First-principles data

Mg2HgS3 [Fdd2] was studied in DFT-LDA, where its cell volume per atom equals 22.7 Å³/atom.

Within r2SCAN meta-GGA, the (010) face of silver cadmium indium sulfide AgCd2InS4 [Pmn21, #31] is found to have a surface formation energy of 0.40 J/m².

Within r2SCAN+rVV10, the calcium lanthanum titanium oxide CaLa2TiO6 [P21/c, #14] is found to have a cell volume per atom of 13.4 Å³/atom.

Within r2SCAN meta-GGA, intermetallic Pd4AuCd3 (112) [Pmmm, #47] is found to have a surface formation energy of 1.15 J/m².

Within HSE06 hybrid DFT, the magnesium mercury sulfide MgHg3S4 [P-43m, #215] is found to have a theoretical Eg of 1.33 eV.

the magnesium manganese oxide Mg2Mn3O7 [P-1, #2] was studied in r2SCAN meta-GGA, where its net magnetic moment μ equals 0.00 Bohr magnetons per atom.

Within r2SCAN meta-GGA, intermetallic Ti4Cu2In5 [P2/m, #10] is found to have a modulus of rigidity of 62 GPa and an E of 153 GPa.

Within r2SCAN meta-GGA, the (112) surface of HfCuGe [Pnma] is found to have a surface formation energy of 1.71 J/m².